Computed values

[r²SCAN] hexagonal Pt3SrB2 (P6/mmm, No. 191): energy above competing phases = 139 meV/atom, states at Fermi level = 0.27 per eV per atom
[GGA-PBEsol] monoclinic Be3Ni4Si3 (Pm, No. 6): density = 5.32 g/cm³, states at Fermi level = 0.24 per eV per atom
[r²SCAN] orthorhombic Rh2BaH7 (Cmmm, No. 65): energy of formation = -0.36 eV per atom
[HSE06] monoclinic AlMgLiO3 (C2/m, No. 12): volume = 8.4 Å³ per atom
[r2SCAN+rVV10] monoclinic Cd3AgRbTe4 (Cm, No. 8): density = 5.57 g/cm³, energy above competing phases = 43 meV/atom, cohesive energy = 2.56 eV/atom
[HSE06] ThPN (Cmcm): net moment = 0.00 μB per atom
[HSE06] rhombohedral KCs2SbF6 (R3, No. 146): calculated least direct gap = 5.86 eV
[DD-r2SCANH] tetragonal MgNa2SiS4 (I-4, No. 82): excess of the least direct gap over the band gap by DD-r2SCANH = 0.15 eV